We ran HSEsol on the (010) surface of In5PAs3Sb [Imm2] (8.7 Å film) and found that its computed VBM–CBM gap is 1.21 eV.
When a (100) slab of AgLaAsF (slab thickness of about 8 Å, indexed in the ordered cell, F atoms nearest the surface replaced with Br) is calculated with PBEsol+D3(BJ), the computed VBM–CBM gap is 0.00 eV.
We ran r2SCAN on the (10-10) facet of scandium indium nitride (Sc2InN) [No. 194] (film thickness 14.0 Å) and found that its computed VBM–CBM gap is 0.00 eV.
When the (001) facet of ferrous pseudobrookite (Ti2FeO5) (film thickness 20.0 Å) is calculated with HISS, the computed VBM–CBM gap is 3.02 eV.
We ran HSE06 on the (100) surface of La2Ag2O5 [C2/m] (12.3 Å film) and found that its computed VBM–CBM gap is 0.00 eV.
We ran PBEsol+D3 on the (010) surface of LiSrAs [Pnma] (6.7 Å film) and found that its computed VBM–CBM gap is 1.24 eV.
We ran HSE06 on a (001) slab of erbium titanium germanide (ErTiGe) (thickness ~8 Å, La replacing the outermost Er atoms) and found that its computed VBM–CBM gap is 0.00 eV.
When the (10-10) facet of Mg-Ir-Rh compound Mg4IrRh3 [No. 166] (film thickness 3.8 Å) is calculated with HSE06, the computed VBM–CBM gap is 0.00 eV.
We ran r2SCAN on the (100) facet of Nb-Au compound Nb2Au [No. 129] (film thickness 5.0 Å) and found that its computed VBM–CBM gap is 0.00 eV.
We ran HSE06 on CsPo [No. 194] and found that its computed VBM–CBM gap is 0.00 eV.
We ran HISS on a (110) slab of strontium manganese zirconium nitride (SrMnZrN3) (slab thickness of about 9 Å, indexed in the ordered cell, Sr atoms nearest the surface replaced with Ba) and found that its computed VBM–CBM gap is 1.62 eV.
We ran HISS on the (010) surface of Na5Cl4Br [C2/m] (8.0 Å film) and found that its computed VBM–CBM gap is 5.86 eV.